Calculations on an O vacancy near the interface of amorphous La2O3 on amorphous HfO2 (0.5 Å into the amorphous HfO2 from interface 1) with TASK (remark: one site in one model; a lower structure may be missing; the same calculation in HSE06 missed its lab check) yield a transition level above valence band of amorphous La2O3 (+2/+1) of 3.18 eV.
Calculations on a complex of a sulfur substitutional on oxygen and a magnesium substitutional on silicon in quartz (SiO₂) [P3₂21, #154] (charge +1, spin 1/2, about C1 symmetry, nucleus: S with 1 O at 1.59 Å and 1 Si at 2.32 Å, part of the defect and with the most spin) with DD-PBE0 on HSE06 geometries (remark: this charge is never the stable one) yield a quadrupole coupling eQVzz/h of ³³S of -35.8 MHz and a net spin on the atom (in its Voronoi cell) of 0.712 electrons.
With rev-vdW-DF2, we obtain for the reaction Ni(CH3N(CH3)CH2CHN(CH3)CH3)* → Ni* + CH3N(CH3)CH2CHN(CH3)CH3* on Al-terminated NiAl(100) (remark: this method puts whole depositions too far uphill) a reaction energy (each species adsorbed separately) of 0.00 eV.
Calculations on a complex of iron in an interstitial position and substitutional gold in Si (charge -1, spin 2, about Cs symmetry, nucleus: Fe with 9 Si at 2.41 to 2.88 Å and 1 Au at 2.53 Å, part of the defect and with the most spin) with PBEsol on HSE06 geometries (remark: the ground state is unsure; another electronic state than HSE06's; not a gapped ground state in this method) yield a net spin on the atom (in its Voronoi cell) of 2.195 electrons.
With DD-PBE0 on HSE06 geometries, we obtain for a complex of a zirconium substitutional on hafnium and a titanium substitutional on hafnium in ferroelectric orthorhombic HfO₂ (charge +1, spin 1/2, about C1 symmetry, nucleus: Zr with 7 O at 2.01 to 2.51 Å, part of the defect, 4.68 Å from the atom with the most spin) (remark: hardly checked against measurements for such a metal; a lower, rearranged state exists; the isotropic part is numerically unsure by about 3 MHz; the electron may be partly the host's own; the isotropic part lacks core polarization) an isotropic ⁹¹Zr hyperfine coupling a of -0.06 MHz.
With RPBE on r2SCAN geometries, we obtain for a manganese substitutional on nitrogen in hexagonal Ta₅N₆ [P6₃/mcm, #193] (remark: not checked against measurements; a structure wasn't relaxed in its final electronic state; the lone guest isn't fully relaxed) a solution energy (against bulk Mn and N2) of 3.41 eV.
With rev-vdW-DF2, we obtain for the reaction Rh(cod)(Cp)* → Rh(cyclo[CCHCHCHCH])(cod)* + H* on Rh(111) precovered with 7.6 CO per nm² (1.57 nm² cell, cod: 1,5-cyclooctadiene) (remark: this method missed its lab check on clean surfaces' barriers; any barrier to entering the layer is left out) an energy of the transition state relative to the gas-phase reactant of -1.55 eV.
Calculations on a Zn atom (with a share of the trapped electrons; neighbours O at 1.90, 2.01 and 2.46 Å; nearest metal Ga at 2.36 Å; 2.55 Å from the defect) at interstitial H (charge -1; as a hydroxyl; nearest metals Ga at 2.4 Å, Zn at 2.5 Å, Zn at 2.6 Å, Zn at 2.6 Å and Ga at 2.7 Å) in amorphous Ga-Zn oxide (Ga:Zn = 2:1) with HSE06 ΔSCF on r2SCAN geometries (remark: not checked against measurements; a learned potential made the glass; metals trap two of the electrons; includes a lasting rearrangement of the glass; without the cell's charged background, about 0.2 eV higher per unit of positive charge) yield a core-level Zn 2p binding-energy shift (relative to its element's mean in the defect-free film) of -0.09 eV.
With HSE06//r2SCAN+rVV10, we obtain for the removal of one surface atom as GaCl3(g) on GaN(10-10), with one OH on each top Ga and one H on each top N, after adsorbing 8.1 HCl per nm² (0.99 nm² cell) (remark: not checked against measurements; a rebuilt layer, which a real surface needn't reach; an upper bound) a removal energy (at the easiest site found, with any ligands taken from the surface) of 0.99 eV.
Calculations on cation-codoped polar orthorhombic HfO₂ containing Y (6.25% of cation sites) and Nb (6.25% of cation sites) (clamped to the polar phase's (001) plane at +2% biaxial strain, in its own lowest orientation, one quasi-random Hf28Y2Nb2O64 cell) with DFT (r2SCAN) (remark: not checked against measurements) yield a shortest edge of the pseudocubic cell of 4.990 Å, a middle edge of the pseudocubic cell of 5.143 Å and a longest edge of the pseudocubic cell of 5.363 Å.
With LAK ΔSCF on r2SCAN geometries, we obtain for an In atom (with a share of the trapped electrons; neighbours O at 2.10, 2.16, 2.17, 2.23 and 2.36 Å; nearest metal In at 3.21 Å; 2.29 Å from the defect) at an O vacancy (charge 0; the missing O was bonded to 4 In; nearest metals In at 1.7 Å, In at 2.3 Å, In at 2.6 Å, In at 2.7 Å and Ga at 2.9 Å) in a-InGaO (In:Ga = 3:1) (remark: not checked against measurements; a learned potential made the glass; it may ionize in a larger cell) a core-level In 3d binding-energy shift (relative to its element's mean in the defect-free film) of -0.31 eV.
Calculations on two H sitting in one O vacancy of amorphous In-Ga-Zn oxide having In:Ga:Zn = 1:1:2 (mean over sites) with HISS + transition-state theory with r2SCAN prefactors (remark: a learned potential made the glass; not checked against measurements; in r2SCAN it would probably ionise first at some sites) yield a log10 of the lowest-barrier hop's rate per second (charge 0, from two H on metals to H2, at 100 °C) of -5.1 and a log10 of the lowest-barrier hop's rate per second (charge 0, from two H on metals to H2, at 250 °C) of 0.2.